Within rev-vdW-DF2, SiI/CoSi2(110) with mixed Co/Si termination is found to have a net adsorbate charge (Bader partitioning of the electron density) of 0.02 e, a work function shift on adsorption at 1 adsorbate per 1.21 nm² of 0.02 eV and a largest harmonic frequency of the adsorbed species of 377 cm⁻¹.
Within rev-vdW-DF2, N2H4 on CO-precovered Mo(321) (9.0 CO/nm²) (1.11 nm² of surface per periodic cell) (remark: the layer rearranges into a lower form than its reference; the layer has a lower arrangement that the search missed; the search may have missed a lower arrangement of the layer) is found to have a net adsorbate charge (Bader partitioning of the electron density) of 0.23 e, a work function change upon adsorption, ΔΦ of -1.01 eV and a largest harmonic frequency of the adsorbed species of 3363 cm⁻¹.
Within rev-vdW-DF2, SiH3SiHSiH3 adsorbed on the W-precovered (18.5 nm⁻²), Si-terminated (112) surface of tetragonal WSi2 (1.24 nm² of surface per periodic cell) (remark: an adsorbate has partly split; an adsorbed state may be short-lived; the layer is metastable) is found to have a net adsorbate charge (Bader partitioning of the electron density) of -1.19 e, a work function change upon adsorption, ΔΦ of 0.25 eV and a largest harmonic frequency of the adsorbed species of 2124 cm⁻¹.
Within rev-vdW-DF2, atomic H adsorbed on Ru/Si-terminated CsCl-type RuSi(110) precovered with 14.4 Si per nm² (0.97 nm² of surface per periodic cell) (remark: the surface itself rearranges) is found to have a net adsorbate charge (Bader partitioning of the electron density) of -0.63 e, a work function change upon adsorption, ΔΦ of 0.13 eV and a largest harmonic frequency of the adsorbed species of 2023 cm⁻¹.
Within r2SCAN+rVV10, HNEt2 adsorbed on Si(111), with one H on each top Si atom (0.87 intact molecules per nm²) is found to have a Bader net charge on the adsorbed molecule or its fragments of 0.00 e and a change in vacuum level on adsorption of 0.17 eV.
RuO4 on CH3-precovered Ru(0001) (5.9 CH3/nm²) (1.02 nm² of surface per periodic cell) was studied in rev-vdW-DF2 (remark: an adsorbed state may be short-lived; it may split as it lands), where its net adsorbate charge (Bader partitioning of the electron density) equals -2.25 e, its work function change upon adsorption, ΔΦ equals 0.99 eV and its largest harmonic frequency of the adsorbed species equals 621 cm⁻¹.
Within rev-vdW-DF2, SiH3N(CH3)2 adsorbed on the Co/Si-terminated (100) surface of CoSi precovered with 3.2 Me-amd per nm² (1.56 nm² cell, Me-amd: N,N'-dimethylacetamidinate) (remark: it may split as it lands; the layer has a lower arrangement that the search missed) is found to have a net adsorbate charge (Bader partitioning of the electron density) of -0.17 e, a work function change upon adsorption, ΔΦ of 0.08 eV and a largest harmonic frequency of the adsorbed species of 3082 cm⁻¹.
Within rev-vdW-DF2, CH3NC(CH2)NCH2 adsorbed on Al/Cu-terminated θ-CuAl2(101) is found to have a net adsorbate charge (Bader partitioning of the electron density) of -2.19 e, a work function shift on adsorption at 1 adsorbate per 1.41 nm² of -0.53 eV and a largest harmonic frequency of the adsorbed species of 3100 cm⁻¹.
O-precovered Ir(111) (9.7 O per nm²) with adsorbed CH2OH (1.03 nm² of surface per periodic cell) was studied in rev-vdW-DF2 (remark: the layer rearranges into a higher form than its reference, and a lower one may exist; the search may have missed a lower arrangement of the layer), where its net adsorbate charge (Bader partitioning of the electron density) equals 0.11 e, its work function change upon adsorption, ΔΦ equals -0.26 eV and its largest harmonic frequency of the adsorbed species equals 3533 cm⁻¹.
Within rev-vdW-DF2, H-precovered Rh(111) (9.9 H per nm²) with adsorbed RhF6 (1.01 nm² of surface per periodic cell) is found to have a net adsorbate charge (Bader partitioning of the electron density) of -1.26 e, a work function change upon adsorption, ΔΦ of 2.15 eV and a largest harmonic frequency of the adsorbed species of 634 cm⁻¹.
Within r2SCAN+rVV10, InMe3 adsorbed on Co(0001), with a full layer of H in fcc hollows (1.19 intact molecules per nm²) is found to have a Bader net charge on the adsorbed molecule or its fragments of -0.01 e, an adsorption-induced work function change of 0.06 eV and an absolute Hirshfeld spin moment of the adsorbate of 0.00 μB.
MoI3 adsorbed on the Si-terminated Mo3Si(110) surface precovered with 17.7 Si atoms/nm² (1.35 nm² of surface per periodic cell) was studied in rev-vdW-DF2 (remark: the surface itself rearranges; the search may have missed a lower arrangement of the layer), where its net adsorbate charge (Bader partitioning of the electron density) equals -0.68 e, its work function change upon adsorption, ΔΦ equals 0.35 eV and its largest harmonic frequency of the adsorbed species equals 237 cm⁻¹.